We ran PBEsol + Boltzmann transport with a constant mean free path on epsilon-Cu3Sn in Pmmn (relaxed using the r2SCAN functional, a the shortest axis and b the longest) (remark: not checked against measurements) and found that its transverse orbital magnetoresistance Δρ/ρ (averaged over three axes, with field times mean free path at 100 T nm) is 2.5 %, its transverse orbital magnetoresistance Δρ/ρ (averaged over three axes, with field times mean free path at 1000 T nm) is 48 %, its longitudinal orbital magnetoresistance Δρ/ρ (averaged over three axes, with field times mean free path at 100 T nm) is 1.2 % and its longitudinal orbital magnetoresistance Δρ/ρ (averaged over three axes, with field times mean free path at 1000 T nm) is 23 %.
We ran LAK + Boltzmann transport with a constant mean free path on BaCuP in P63/mmc (r2SCAN structure) (remark: not checked against measurements) and found that its transverse orbital magnetoresistance Δρ/ρ (averaged over three axes, with field times mean free path at 100 T nm) is 1.7 %, its transverse orbital magnetoresistance Δρ/ρ (averaged over three axes, with field times mean free path at 1000 T nm) is 130 %, its longitudinal orbital magnetoresistance Δρ/ρ (averaged over three axes, with field times mean free path at 100 T nm) is 0.048 % and its longitudinal orbital magnetoresistance Δρ/ρ (averaged over three axes, with field times mean free path at 1000 T nm) is 1.2 %.
We ran PBEsol + Boltzmann transport with a constant mean free path on Zr4Al3 in P6/mmm (r2SCAN-relaxed structure) (remark: not checked against measurements) and found that its transverse orbital magnetoresistance Δρ/ρ (averaged over three axes, with field times mean free path at 100 T nm) is 2.0 %, its transverse orbital magnetoresistance Δρ/ρ (averaged over three axes, with field times mean free path at 1000 T nm) is 60 %, its longitudinal orbital magnetoresistance Δρ/ρ (averaged over three axes, with field times mean free path at 100 T nm) is 0.66 % and its longitudinal orbital magnetoresistance Δρ/ρ (averaged over three axes, with field times mean free path at 1000 T nm) is 13 %.
When Zr3Al in Pm-3m (r2SCAN-relaxed structure) is calculated with HSE06 + Boltzmann transport with a constant mean free path (remark: not checked against measurements), the transverse orbital magnetoresistance Δρ/ρ (averaged over three axes, with field times mean free path at 100 T nm) is 1.4 %, the transverse orbital magnetoresistance Δρ/ρ (averaged over three axes, with field times mean free path at 1000 T nm) is 36 %, the longitudinal orbital magnetoresistance Δρ/ρ (averaged over three axes, with field times mean free path at 100 T nm) is 0.78 % and the longitudinal orbital magnetoresistance Δρ/ρ (averaged over three axes, with field times mean free path at 1000 T nm) is 11 %.
When Ir2ZnB2 in I4/mmm (r2SCAN-relaxed structure) is calculated with LAK + Boltzmann transport with a constant mean free path (remark: not checked against measurements), the transverse orbital magnetoresistance Δρ/ρ (averaged over three axes, with field times mean free path at 100 T nm) is 3.5 %, the transverse orbital magnetoresistance Δρ/ρ (averaged over three axes, with field times mean free path at 1000 T nm) is 100 %, the longitudinal orbital magnetoresistance Δρ/ρ (averaged over three axes, with field times mean free path at 100 T nm) is 1.6 % and the longitudinal orbital magnetoresistance Δρ/ρ (averaged over three axes, with field times mean free path at 1000 T nm) is 18 %.
We ran r²SCAN + Boltzmann transport with a constant mean free path on MgNi3B2 in P6_422 (r2SCAN-relaxed structure) (remark: not checked against measurements) and found that its transverse orbital magnetoresistance Δρ/ρ (averaged over three axes, with field times mean free path at 100 T nm) is 2.4 %, its transverse orbital magnetoresistance Δρ/ρ (averaged over three axes, with field times mean free path at 1000 T nm) is 71 %, its longitudinal orbital magnetoresistance Δρ/ρ (averaged over three axes, with field times mean free path at 100 T nm) is 0.95 % and its longitudinal orbital magnetoresistance Δρ/ρ (averaged over three axes, with field times mean free path at 1000 T nm) is 21 %.
We ran LAK + Boltzmann transport with a constant mean free path on LaIr2Ge2 in P4/nmm (r2SCAN structure) (remark: not checked against measurements) and found that its transverse orbital magnetoresistance Δρ/ρ (averaged over three axes, with field times mean free path at 100 T nm) is 0.88 %, its transverse orbital magnetoresistance Δρ/ρ (averaged over three axes, with field times mean free path at 1000 T nm) is 39 %, its longitudinal orbital magnetoresistance Δρ/ρ (averaged over three axes, with field times mean free path at 100 T nm) is 0.26 % and its longitudinal orbital magnetoresistance Δρ/ρ (averaged over three axes, with field times mean free path at 1000 T nm) is 5.5 %.
We ran LAK + Boltzmann transport with a constant mean free path on La2BiN in P4/nmm (r2SCAN-relaxed structure) (remark: not checked against measurements; without dispersion, so weakly bound layers or chains may lie too far apart; its Fermi surface is small, so slight doping could change this greatly; it has a gap, or nearly one, in some functional, so may be no metal) and found that its transverse orbital magnetoresistance Δρ/ρ (averaged over three axes, with field times mean free path at 100 T nm) is 6.3 %, its transverse orbital magnetoresistance Δρ/ρ (averaged over three axes, with field times mean free path at 1000 T nm) is 160 %, its longitudinal orbital magnetoresistance Δρ/ρ (averaged over three axes, with field times mean free path at 100 T nm) is 0.61 % and its longitudinal orbital magnetoresistance Δρ/ρ (averaged over three axes, with field times mean free path at 1000 T nm) is 3.7 %.
We ran PBEsol + Boltzmann transport with a constant mean free path on NiAs-type ScTe in P63/mmc (r2SCAN structure) (remark: not checked against measurements; without dispersion, so weakly bound layers or chains may lie too far apart) and found that its transverse orbital magnetoresistance Δρ/ρ (averaged over three axes, with field times mean free path at 100 T nm) is 0.71 %, its transverse orbital magnetoresistance Δρ/ρ (averaged over three axes, with field times mean free path at 1000 T nm) is 22 %, its longitudinal orbital magnetoresistance Δρ/ρ (averaged over three axes, with field times mean free path at 100 T nm) is 0.29 % and its longitudinal orbital magnetoresistance Δρ/ρ (averaged over three axes, with field times mean free path at 1000 T nm) is 9.5 %.
When Pb2Bi2Te5 in P-3m1 (r2SCAN structure) is calculated with r²SCAN + Boltzmann transport with a constant mean free path (remark: not checked against measurements; without dispersion, so weakly bound layers or chains may lie too far apart; its Fermi surface is small, so slight doping could change this greatly; it has a gap, or nearly one, in some functional, so may be no metal), the transverse orbital magnetoresistance Δρ/ρ (averaged over three axes, with field times mean free path at 100 T nm) is 19 %, the transverse orbital magnetoresistance Δρ/ρ (averaged over three axes, with field times mean free path at 1000 T nm) is 410 %, the longitudinal orbital magnetoresistance Δρ/ρ (averaged over three axes, with field times mean free path at 100 T nm) is 13 % and the longitudinal orbital magnetoresistance Δρ/ρ (averaged over three axes, with field times mean free path at 1000 T nm) is 120 %.
When NiAs-type niobium monosulfide in P6_3/mmc (r2SCAN-relaxed structure) is calculated with r²SCAN with spin–orbit coupling + Boltzmann transport with a constant mean free path (remark: not checked against measurements; the lattice has imaginary phonons at 295 K in one or more functionals), the transverse orbital magnetoresistance Δρ/ρ (averaged over three axes, with field times mean free path at 100 T nm) is 1.5 %, the transverse orbital magnetoresistance Δρ/ρ (averaged over three axes, with field times mean free path at 1000 T nm) is 37 %, the longitudinal orbital magnetoresistance Δρ/ρ (averaged over three axes, with field times mean free path at 100 T nm) is 0.45 % and the longitudinal orbital magnetoresistance Δρ/ρ (averaged over three axes, with field times mean free path at 1000 T nm) is 12 %.
When rhombohedral silver antimony telluride (r2SCAN-relaxed structure) is calculated with HSE06 + Boltzmann transport with a constant mean free path (remark: not checked against measurements; without dispersion, so weakly bound layers or chains may lie too far apart; the lattice has imaginary phonons at 295 K in one or more functionals), the transverse orbital magnetoresistance Δρ/ρ (averaged over three axes, with field times mean free path at 100 T nm) is 7.1 %, the transverse orbital magnetoresistance Δρ/ρ (averaged over three axes, with field times mean free path at 1000 T nm) is 380 %, the longitudinal orbital magnetoresistance Δρ/ρ (averaged over three axes, with field times mean free path at 100 T nm) is 2.0 % and the longitudinal orbital magnetoresistance Δρ/ρ (averaged over three axes, with field times mean free path at 1000 T nm) is 32 %.
We ran r²SCAN + Boltzmann transport with a constant mean free path on hexagonal close-packed zirconium (r2SCAN-relaxed structure) (remark: not checked against measurements) and found that its transverse orbital magnetoresistance Δρ/ρ (averaged over three axes, with field times mean free path at 100 T nm) is 0.68 %, its transverse orbital magnetoresistance Δρ/ρ (averaged over three axes, with field times mean free path at 1000 T nm) is 26 %, its longitudinal orbital magnetoresistance Δρ/ρ (averaged over three axes, with field times mean free path at 100 T nm) is 0.26 % and its longitudinal orbital magnetoresistance Δρ/ρ (averaged over three axes, with field times mean free path at 1000 T nm) is 6.2 %.
We ran LAK + Boltzmann transport with a constant mean free path on YCuSi in P63/mmc (r2SCAN structure) (remark: not checked against measurements) and found that its transverse orbital magnetoresistance Δρ/ρ (averaged over three axes, with field times mean free path at 100 T nm) is 2.0 %, its transverse orbital magnetoresistance Δρ/ρ (averaged over three axes, with field times mean free path at 1000 T nm) is 69 %, its longitudinal orbital magnetoresistance Δρ/ρ (averaged over three axes, with field times mean free path at 100 T nm) is 0.27 % and its longitudinal orbital magnetoresistance Δρ/ρ (averaged over three axes, with field times mean free path at 1000 T nm) is 5.4 %.
When ScCu4In in F-43m (r2SCAN-relaxed structure) is calculated with r²SCAN with spin–orbit coupling + Boltzmann transport with a constant mean free path (remark: not checked against measurements), the transverse orbital magnetoresistance Δρ/ρ (averaged over three axes, with field times mean free path at 100 T nm) is 3.1 %, the transverse orbital magnetoresistance Δρ/ρ (averaged over three axes, with field times mean free path at 1000 T nm) is 170 %, the longitudinal orbital magnetoresistance Δρ/ρ (averaged over three axes, with field times mean free path at 100 T nm) is 0.25 % and the longitudinal orbital magnetoresistance Δρ/ρ (averaged over three axes, with field times mean free path at 1000 T nm) is 3.7 %.
We ran HSE06 + Boltzmann transport with a constant mean free path on BaAu2Sn2 in P4/nmm (r2SCAN-relaxed structure) (remark: not checked against measurements) and found that its transverse orbital magnetoresistance Δρ/ρ (averaged over three axes, with field times mean free path at 100 T nm) is 3.3 %, its transverse orbital magnetoresistance Δρ/ρ (averaged over three axes, with field times mean free path at 1000 T nm) is 65 %, its longitudinal orbital magnetoresistance Δρ/ρ (averaged over three axes, with field times mean free path at 100 T nm) is 1.6 % and its longitudinal orbital magnetoresistance Δρ/ρ (averaged over three axes, with field times mean free path at 1000 T nm) is 20 %.
We ran r²SCAN with spin–orbit coupling + Boltzmann transport with a constant mean free path on FeB-type hafnium monosilicide in Pnma (r²SCAN geometry, b < c < a setting) (remark: not checked against measurements) and found that its transverse orbital magnetoresistance Δρ/ρ (averaged over three axes, with field times mean free path at 100 T nm) is 4.1 %, its transverse orbital magnetoresistance Δρ/ρ (averaged over three axes, with field times mean free path at 1000 T nm) is 140 %, its longitudinal orbital magnetoresistance Δρ/ρ (averaged over three axes, with field times mean free path at 100 T nm) is 1.3 % and its longitudinal orbital magnetoresistance Δρ/ρ (averaged over three axes, with field times mean free path at 1000 T nm) is 29 %.
When Li3Tl in Fm-3m (r2SCAN structure) is calculated with LAK + Boltzmann transport with a constant mean free path (remark: not checked against measurements), the transverse orbital magnetoresistance Δρ/ρ (averaged over three axes, with field times mean free path at 100 T nm) is 0.46 %, the transverse orbital magnetoresistance Δρ/ρ (averaged over three axes, with field times mean free path at 1000 T nm) is 19 %, the longitudinal orbital magnetoresistance Δρ/ρ (averaged over three axes, with field times mean free path at 100 T nm) is 0.30 % and the longitudinal orbital magnetoresistance Δρ/ρ (averaged over three axes, with field times mean free path at 1000 T nm) is 9.8 %.
When NbOsTe4 in Pmn2_1 (r2SCAN-optimized geometry with lattice parameters a < b < c) is calculated with PBEsol + Boltzmann transport with a constant mean free path (remark: not checked against measurements; without dispersion, so weakly bound layers or chains may lie too far apart), the transverse orbital magnetoresistance Δρ/ρ (averaged over three axes, with field times mean free path at 100 T nm) is 2.5 %, the transverse orbital magnetoresistance Δρ/ρ (averaged over three axes, with field times mean free path at 1000 T nm) is 89 %, the longitudinal orbital magnetoresistance Δρ/ρ (averaged over three axes, with field times mean free path at 100 T nm) is 0.58 % and the longitudinal orbital magnetoresistance Δρ/ρ (averaged over three axes, with field times mean free path at 1000 T nm) is 10 %.
We ran HSE06 + Boltzmann transport with a constant mean free path on CaMgPb in Pnma (at the r2SCAN equilibrium geometry, lattice constants ordered b < a < c) (remark: not checked against measurements; its Fermi surface is small, so slight doping could change this greatly) and found that its transverse orbital magnetoresistance Δρ/ρ (averaged over three axes, with field times mean free path at 100 T nm) is 5.4 %, its transverse orbital magnetoresistance Δρ/ρ (averaged over three axes, with field times mean free path at 1000 T nm) is 260 %, its longitudinal orbital magnetoresistance Δρ/ρ (averaged over three axes, with field times mean free path at 100 T nm) is 0.92 % and its longitudinal orbital magnetoresistance Δρ/ρ (averaged over three axes, with field times mean free path at 1000 T nm) is 15 %.
When Mg2Ir5GaB2 in P4/mbm (r2SCAN structure) is calculated with PBEsol + Boltzmann transport with a constant mean free path (remark: not checked against measurements), the transverse orbital magnetoresistance Δρ/ρ (averaged over three axes, with field times mean free path at 100 T nm) is 4.2 %, the transverse orbital magnetoresistance Δρ/ρ (averaged over three axes, with field times mean free path at 1000 T nm) is 92 %, the longitudinal orbital magnetoresistance Δρ/ρ (averaged over three axes, with field times mean free path at 100 T nm) is 2.3 % and the longitudinal orbital magnetoresistance Δρ/ρ (averaged over three axes, with field times mean free path at 1000 T nm) is 45 %.
When LuCoC2 in Amm2 (r2SCAN-optimized geometry with lattice parameters a < b < c) is calculated with r²SCAN with spin–orbit coupling + Boltzmann transport with a constant mean free path (remark: not checked against measurements), the transverse orbital magnetoresistance Δρ/ρ (averaged over three axes, with field times mean free path at 100 T nm) is 1.1 %, the transverse orbital magnetoresistance Δρ/ρ (averaged over three axes, with field times mean free path at 1000 T nm) is 34 %, the longitudinal orbital magnetoresistance Δρ/ρ (averaged over three axes, with field times mean free path at 100 T nm) is 0.41 % and the longitudinal orbital magnetoresistance Δρ/ρ (averaged over three axes, with field times mean free path at 1000 T nm) is 10 %.
We ran LAK + Boltzmann transport with a constant mean free path on YZnSn2 in P4/nmm (r2SCAN-relaxed structure) (remark: not checked against measurements) and found that its transverse orbital magnetoresistance Δρ/ρ (averaged over three axes, with field times mean free path at 100 T nm) is 2.8 %, its transverse orbital magnetoresistance Δρ/ρ (averaged over three axes, with field times mean free path at 1000 T nm) is 71 %, its longitudinal orbital magnetoresistance Δρ/ρ (averaged over three axes, with field times mean free path at 100 T nm) is 1.8 % and its longitudinal orbital magnetoresistance Δρ/ρ (averaged over three axes, with field times mean free path at 1000 T nm) is 37 %.
When CaPtAs in I41md (r2SCAN structure) is calculated with HSE06 + Boltzmann transport with a constant mean free path (remark: not checked against measurements), the transverse orbital magnetoresistance Δρ/ρ (averaged over three axes, with field times mean free path at 100 T nm) is 4.1 %, the transverse orbital magnetoresistance Δρ/ρ (averaged over three axes, with field times mean free path at 1000 T nm) is 79 %, the longitudinal orbital magnetoresistance Δρ/ρ (averaged over three axes, with field times mean free path at 100 T nm) is 1.3 % and the longitudinal orbital magnetoresistance Δρ/ρ (averaged over three axes, with field times mean free path at 1000 T nm) is 14 %.
When NiHg4 in Im-3m (r2SCAN structure) is calculated with r²SCAN with spin–orbit coupling + Boltzmann transport with a constant mean free path (remark: not checked against measurements), the transverse orbital magnetoresistance Δρ/ρ (averaged over three axes, with field times mean free path at 100 T nm) is 1.7 %, the transverse orbital magnetoresistance Δρ/ρ (averaged over three axes, with field times mean free path at 1000 T nm) is 85 %, the longitudinal orbital magnetoresistance Δρ/ρ (averaged over three axes, with field times mean free path at 100 T nm) is 1.0 % and the longitudinal orbital magnetoresistance Δρ/ρ (averaged over three axes, with field times mean free path at 1000 T nm) is 21 %.
When half-Heusler MgPtSb (r2SCAN-relaxed structure) is calculated with r²SCAN + Boltzmann transport with a constant mean free path (remark: not checked against measurements), the transverse orbital magnetoresistance Δρ/ρ (averaged over three axes, with field times mean free path at 100 T nm) is 0.85 %, the transverse orbital magnetoresistance Δρ/ρ (averaged over three axes, with field times mean free path at 1000 T nm) is 21 %, the longitudinal orbital magnetoresistance Δρ/ρ (averaged over three axes, with field times mean free path at 100 T nm) is 1.1 % and the longitudinal orbital magnetoresistance Δρ/ρ (averaged over three axes, with field times mean free path at 1000 T nm) is 20 %.
When Na2Li5Sn4 in R-3m (r2SCAN-relaxed structure) is calculated with PBEsol + Boltzmann transport with a constant mean free path (remark: not checked against measurements), the transverse orbital magnetoresistance Δρ/ρ (averaged over three axes, with field times mean free path at 100 T nm) is 3.1 %, the transverse orbital magnetoresistance Δρ/ρ (averaged over three axes, with field times mean free path at 1000 T nm) is 120 %, the longitudinal orbital magnetoresistance Δρ/ρ (averaged over three axes, with field times mean free path at 100 T nm) is 1.0 % and the longitudinal orbital magnetoresistance Δρ/ρ (averaged over three axes, with field times mean free path at 1000 T nm) is 34 %.
We ran PBEsol + Boltzmann transport with a constant mean free path on InNbS2 in P-6m2 (r2SCAN structure) (remark: not checked against measurements) and found that its transverse orbital magnetoresistance Δρ/ρ (averaged over three axes, with field times mean free path at 100 T nm) is 1.3 %, its transverse orbital magnetoresistance Δρ/ρ (averaged over three axes, with field times mean free path at 1000 T nm) is 42 %, its longitudinal orbital magnetoresistance Δρ/ρ (averaged over three axes, with field times mean free path at 100 T nm) is 0.39 % and its longitudinal orbital magnetoresistance Δρ/ρ (averaged over three axes, with field times mean free path at 1000 T nm) is 7.9 %.
We ran LAK + Boltzmann transport with a constant mean free path on B32 LiIn (r2SCAN-relaxed structure) (remark: not checked against measurements; the lattice has imaginary phonons at 295 K in one or more functionals) and found that its transverse orbital magnetoresistance Δρ/ρ (averaged over three axes, with field times mean free path at 100 T nm) is 4.3 %, its transverse orbital magnetoresistance Δρ/ρ (averaged over three axes, with field times mean free path at 1000 T nm) is 130 %, its longitudinal orbital magnetoresistance Δρ/ρ (averaged over three axes, with field times mean free path at 100 T nm) is 2.3 % and its longitudinal orbital magnetoresistance Δρ/ρ (averaged over three axes, with field times mean free path at 1000 T nm) is 50 %.
We ran r²SCAN + Boltzmann transport with a constant mean free path on B33 HfNi in Cmcm (relaxed using the r2SCAN functional, a the shortest axis and b the longest) (remark: not checked against measurements) and found that its transverse orbital magnetoresistance Δρ/ρ (averaged over three axes, with field times mean free path at 100 T nm) is 0.96 %, its transverse orbital magnetoresistance Δρ/ρ (averaged over three axes, with field times mean free path at 1000 T nm) is 34 %, its longitudinal orbital magnetoresistance Δρ/ρ (averaged over three axes, with field times mean free path at 100 T nm) is 0.54 % and its longitudinal orbital magnetoresistance Δρ/ρ (averaged over three axes, with field times mean free path at 1000 T nm) is 17 %.
When Sc3SnB in Pm-3m (r2SCAN-relaxed structure) is calculated with HSE06 + Boltzmann transport with a constant mean free path (remark: not checked against measurements), the transverse orbital magnetoresistance Δρ/ρ (averaged over three axes, with field times mean free path at 100 T nm) is 8.4 %, the transverse orbital magnetoresistance Δρ/ρ (averaged over three axes, with field times mean free path at 1000 T nm) is 190 %, the longitudinal orbital magnetoresistance Δρ/ρ (averaged over three axes, with field times mean free path at 100 T nm) is 4.6 % and the longitudinal orbital magnetoresistance Δρ/ρ (averaged over three axes, with field times mean free path at 1000 T nm) is 48 %.
When 3R-Nb2CS2 (r2SCAN-relaxed structure) is calculated with LAK + Boltzmann transport with a constant mean free path (remark: not checked against measurements; without dispersion, so weakly bound layers or chains may lie too far apart), the transverse orbital magnetoresistance Δρ/ρ (averaged over three axes, with field times mean free path at 100 T nm) is 1.6 %, the transverse orbital magnetoresistance Δρ/ρ (averaged over three axes, with field times mean free path at 1000 T nm) is 54 %, the longitudinal orbital magnetoresistance Δρ/ρ (averaged over three axes, with field times mean free path at 100 T nm) is 0.76 % and the longitudinal orbital magnetoresistance Δρ/ρ (averaged over three axes, with field times mean free path at 1000 T nm) is 20 %.